DFT results

At the LAK on r2SCAN geometries level, an O atom (bonded to 1 In, 1 Ga and 2 Zn; 2.76 Å from the defect) at an O vacancy (charge 0; the missing O was bonded to 1 In, 1 Ga and 2 Zn; nearest metals In at 1.7 Å, Zn at 1.9 Å, Zn at 2.1 Å, Ga at 2.6 Å and In at 3.3 Å) in amorphous form of InGaZnO4 (remark: such values missed their lab check; a learned potential made the glass) shows a nuclear quadrupole coupling constant C_Q of ¹⁷O of -3.41 MHz.